We ran r2SCAN+rVV10 on a slab model of the orthorhombic Pca21 HfO2 (111) surface (free-standing, 5 cation layers) (polar axis along c, under -1.5% biaxial strain, clean surfaces) (remark: not checked against measurements) and found that its relative energy of the identically strained bulk counterpart (unstrained monoclinic P21/c bulk taken as zero) is 65.5 meV per cation and its vacuum-level shift on going from the negatively to the positively polarised face is -2.45 eV. When an O atom (bonded to 2 In and 2 Zn; 3.86 Å from the defect) at an O vacancy (charge 0; the missing O was bonded to 2 In and 1 Ga; nearest metals In at 2.0 Å, In at 2.4 Å, Ga at 2.6 Å, Zn at 3.1 Å and In at 3.8 Å) in amorphous In-Ga-Zn-O (In:Ga:Zn = 1:1:2) is calculated with r2SCAN (remark: not checked against measurements; a learned potential made the glass; with the core hole its sign may differ), the initial-state contribution to the O 1s binding energy shift from the average over O atoms in the defect-free film is -0.05 eV and the initial-state contribution to the O 1s binding energy shift, referenced to the same atom with no defect present is -0.05 eV.